Computed values

thermal ALD of TiSi2 on Si-terminated C49-TiSi2(021) (axes a < c < b) from TiI4, then SiCl4, then H2, doses: 10 Pa for 2 s then 100 Pa for 10 s then 100 Pa for 10 s, with 5 s purges; a mean-field microkinetic model on r2SCAN+rVV10//rev-vdW-DF2 (worse than guessing on published processes) (remark: this model missed its lab check; no growth of TiSi2; that may be false, as this functional puts deposition too far uphill; not yet steady); net areal density of Si atoms added per cycle at 300 °C -0.022 atoms/nm²; net areal density of Ti atoms added per cycle at 300 °C -0.011 atoms/nm²